Simulation summary

## tantalum(IV) carbide [Fm-3m, No. 225], vacancy-mediated migration of Al, C-site substitutional–vacancy pair, vacancy also on the C site
PBEsol on r2SCAN geometries results
remark: not checked against measurements; activation energies built on it missed their lab check
barrier to long-range 3D migration: 2.34 eV
highest saddle-point energy for solute jumps, relative to the most stable solute–vacancy pair: 2.20 eV

## diamond cubic Si [Fd-3m], Sn migration by the interstitial mechanism, path: the lowest for long-range travel, charge +2
HSE results
barrier height for migration: 1.21 eV

## AuAl [P21/m], Al vacancy, cell with β = 92°
RPBE results
remark: the same calculation in r2SCAN missed its lab check on diffusion in compounds; the path runs obliquely to this direction
energy barrier for defect migration across (100): 0.82 eV
diffusion activation energy Q (formation plus migration) across (100), stoichiometric, 300 °C: 1.49 eV
energy barrier for defect migration across (001): 0.82 eV
diffusion activation energy Q (formation plus migration) across (001), stoichiometric, 300 °C: 1.49 eV

## Si adatom on Si-terminated fluorite CoSi2(111), without reconstruction, thermodynamically most stable termination
RPBE results
remark: the same calculation in r2SCAN missed its lab check on pure metals' adatoms; its lowest form is Si on Co's site plus Co adatom; this ideal face wouldn't be stable in equilibrium
barrier height for migration: 0.88 eV
migration barrier counted from the lowest metastable state on its path: 0.66 eV

## V_Al on Al-terminated C2/m CuAl(110), ideally cleaved surface, lowest-energy termination, cell angle β = 125°
r²SCAN results
remark: this method missed its lab check on pure metals' adatoms; a lower form of the defect may exist; this ideal face wouldn't be stable in equilibrium; the path runs obliquely to this direction
migration energy barrier in the [1-10] direction: 0.79 eV
activation energy for diffusion along [1-10] (formation + migration), stoichiometric crystal at 300 °C: 1.04 eV
barrier height for migration crosswise to [1-10]: 0.79 eV
Arrhenius activation energy for diffusion (formation + migration) at right angles to [1-10], stoichiometric material at 300 °C: 1.04 eV

## theta-TaN [P-6m2], Zn migration by the vacancy mechanism, path: the lowest for long-range travel within one plane, on Ta's site, paired with a vacancy of Ta
GGA-PBEsol results
remark: a doubtful electronic state; not checked against measurements
barrier height for migration: 3.05 eV
activation volume for migration (positive when the barrier increases with pressure): 3.0 Å3
dE_m/dε for in-plane biaxial strain, (001) plane (ε > 0 in tension): -172 meV/%
minimum strain derivative of the migration barrier over orientations, uniaxial stress along [100] (tensile strain positive): -97 meV/%
highest change in migration barrier per unit tensile strain over all orientations, uniaxial stress along [100]: 12 meV/%

## TiN [Fm-3m], Ni migration by the vacancy mechanism, on N's site, paired with a vacancy of N
r²SCAN results
remark: not checked against measurements; activation energies built on it missed their lab check
barrier to long-range 3D migration: 2.82 eV
highest saddle-point energy for solute jumps, relative to the most stable solute–vacancy pair: 1.42 eV

## tantalum disilicide [P6_222, No. 180], vacancy-mediated migration of Cu, Ta-site substitutional–vacancy pair, vacancy also on the Ta site
PBEsol on r2SCAN geometries results
remark: not checked against measurements; an upper bound; activation energies built on it missed their lab check
barrier to long-range 3D migration: 5.37 eV
highest saddle-point energy for solute jumps, relative to the most stable solute–vacancy pair: 1.79 eV

## bixbyite In2O3 [Ia-3], Ge migration by the interstitial mechanism, path: the lowest for long-range travel, charge +2
r²SCAN results
remark: not checked against measurements
barrier height for migration: 0.95 eV

## nickel monoaluminide [Pm-3m, No. 221], vacancy-mediated migration of Ga, Al-site substitutional–vacancy pair, vacancy also on the Al site
PBEsol on r2SCAN geometries results
remark: not checked against measurements; an upper bound; activation energies built on it missed their lab check
barrier to long-range 3D migration: 1.99 eV
highest saddle-point energy for solute jumps, relative to the most stable solute–vacancy pair: 1.66 eV

## elemental rhodium, V(Rh)-mediated Ge(Rh) diffusion, path: the lowest for long-range travel
r²SCAN results
barrier height for migration: 1.48 eV

## Mo [Im-3m], Mn migration by the vacancy mechanism, path: the lowest for long-range travel, on Mo's site, paired with a vacancy of Mo
r²SCAN results
barrier height for migration: 1.45 eV

## zirconium(III) nitride [Fm-3m, No. 225], vacancy-mediated migration of Al, Zr-site substitutional–vacancy pair, vacancy also on the Zr site
r²SCAN results
remark: not checked against measurements; activation energies built on it missed their lab check
barrier to long-range 3D migration: 4.01 eV
highest saddle-point energy for solute jumps, relative to the most stable solute–vacancy pair: 1.88 eV

## tungsten hemicarbide [P-31m, No. 162], vacancy-mediated migration of Ti, W-site substitutional–vacancy pair, vacancy also on the W site
RPBE on r2SCAN geometries results
remark: not checked against measurements; activation energies built on it missed their lab check
activation energy for migration in the [001] direction: 3.03 eV
upper limit on the migration energy for diffusion in all three dimensions: 3.16 eV
highest saddle-point energy for solute jumps, relative to the most stable solute–vacancy pair: 2.11 eV

## Ti atom adsorbed on the Si/Ti-terminated (001) surface of C49 TiSi2, bulk-truncated surface
GGA-PBEsol results
remark: the same calculation in r2SCAN missed its lab check on pure metals' adatoms; its lowest form is Ti on Si's site plus Si adatom; uses lower magnetic states in which it wasn't relaxed; this ideal face wouldn't be stable in equilibrium
migration energy barrier in the [100] direction: 1.30 eV
activation energy for diffusion along [100] (formation + migration), stoichiometric crystal at 300 °C: 2.92 eV
relative saddle energy (path ∥ [100], unreconstructed defect taken as zero): 0.74 eV

## diffusion of the Sc self-interstitial in bulk Al3Sc
r²SCAN results
remark: this method missed its lab check; the defect's lowest form includes an antisite, and might come apart; a path might leave an antisite behind
migration energy (Em): 0.80 eV